## ZnVO<sub>3</sub> (space group P-1), (001)-oriented surface, 15.0 Å film
r2SCAN+rVV10 results
magnetic moment per atom: 0.20 μ_B/atom

## Au<sub>4</sub>Ag<sub>3</sub>Bi (space group Pmma), gold-site cadmium (CdAu) (site 1 of 2), 1 in 16
HSE12s results
density of states within about 0.4 eV of the Fermi energy: 0.241 states/eV per atom